DFT results

We ran r²SCAN with spin-orbit coupling, by independent particles and with the shift to HSE06's gap, at 589 nm on Pb7ZnTi8O24 (Pm-3m) (gap: HSE06, wavelength: 589, thickness: 500) and found that its refractive index at 589 nm including spin-orbit coupling (for photon energies below the direct gap) is 2.83 and its Δn at 589 nm (with SOC, for hν < direct Eg) is 0.000. When AgCdGaTe3 (C2221) is calculated with r²SCAN+rVV10, the net magnetic moment μ is 0.00 μ_B/atom. We ran DFT (r2SCAN) on Ag2 Gd1 (I4/mmm) and found that its contribution of {001} to the surface area of the equilibrium crystal shape (ECS) is 4.3 %. We ran DFT (r2SCAN) on afwillite (Ca3Si2O6(OH)2·2H2O) and found that its shear modulus of elasticity is 35 GPa and its Young modulus is 92 GPa.